First-principles data

hexagonal Y₇Au₃ (P6₃mc, no. 186)
functional: r²SCAN
mean atomic volume: 28.2 Å^3/atom